Simulation summary

Compound, Symmetry, Theory, Result
Ba7SrAu3, P3m1, r2SCAN+rVV10, energy per unit area required to peel a layer from the bulk 33.5 meV Å⁻²; per-atom exfoliation energy 227 meV/atom; exfoliation energy from a more stable stacking 34.8 meV Å⁻²; single-layer electronic density of states at the Fermi energy 0.93 per eV per atom; work function W of the 2D sheet 2.47 eV
La2C, Cmce, r2SCAN+rVV10, energy per unit area required to peel a layer from the bulk 69.4 meV Å⁻²; per-atom exfoliation energy 278 meV/atom; single-layer electronic density of states at the Fermi energy 0.59 per eV per atom; work function W of the 2D sheet 3.29 eV; monolayer total magnetic moment 0.65 μB per formula unit
TiSnS4, P2/m, r2SCAN+rVV10, energy per unit area required to peel a layer from the bulk 17.8 meV Å⁻²; per-atom exfoliation energy 65 meV/atom; IE (monolayer) 6.73 eV
ZrTeS2, P2_1/m, r2SCAN+rVV10, energy per unit area required to peel a layer from the bulk 22.2 meV Å⁻²; per-atom exfoliation energy 54 meV/atom; IE (monolayer) 5.01 eV
Ti3O5(OH)2, C2/m, r2SCAN+rVV10, energy per unit area required to peel a layer from the bulk 28.3 meV Å⁻²; per-atom exfoliation energy 41 meV/atom; exfoliation energy without layer relaxation 40.3 meV Å⁻²; exfoliation energy from a more stable stacking 28.8 meV Å⁻²
InICl2, P-1, r2SCAN+rVV10, energy per unit area required to peel a layer from the bulk 9.9 meV Å⁻²; per-atom exfoliation energy 48 meV/atom; exfoliation energy from a more stable stacking 11.3 meV Å⁻²
SrAs2O4, C2/m, r2SCAN+rVV10, energy per unit area required to peel a layer from the bulk 14.0 meV Å⁻²; per-atom exfoliation energy 27 meV/atom; exfoliation energy from a more stable stacking 14.5 meV Å⁻²; IE (monolayer) 6.05 eV
Ge3As2P, C2/m, r2SCAN+rVV10, energy per unit area required to peel a layer from the bulk 19.0 meV Å⁻²; per-atom exfoliation energy 65 meV/atom; IE (monolayer) 5.69 eV; electron affinity of the monolayer 3.79 eV